First-principles data

an O vacancy near the interface of amorphous La2O3 on amorphous SiO2, 0.8 Å into the amorphous La2O3 from interface 2, at a site bonded to 3 La + 1 Si by HISS (remark: one site in one model; the defect moves or rebonds away from this site; a nearby site is lower; a lower state of another sort isn't counted; not converged with the cell's size; a lower structure may be missing; the same calculation in HSE06 missed its lab check) => ε(+2/+1) − E_VBM, a-La₂O₃ 2.07 eV